1. Sr3Mg3In8 (space group Immm): r2SCAN (remark: metallic, and in good metals electrons carry most of the heat) electronic thermal conductivity κ$_e$ at room temperature estimated using the Wiedemann-Franz law 22 W/mK, Pugh's ratio B/G 1.62, compressional wave velocity 3.72 km/s, transverse acoustic velocity 2.16 km/s, Debye-averaged speed of sound 2.40 km/s, θ$_{Debye}$ 237 K, minimum lattice thermal conductivity κ$_{min}$ 0.49 W/mK
2. monoclinic thorium dicarbide: r2SCAN (remark: metallic, and in good metals electrons carry most of the heat) electronic thermal conductivity κ$_e$ at room temperature estimated using the Wiedemann-Franz law 67 W/mK, Pugh's ratio B/G 2.39, compressional wave velocity 4.62 km/s, transverse acoustic velocity 2.39 km/s, Debye-averaged speed of sound 2.68 km/s, θ$_{Debye}$ 319 K, minimum lattice thermal conductivity κ$_{min}$ 0.84 W/mK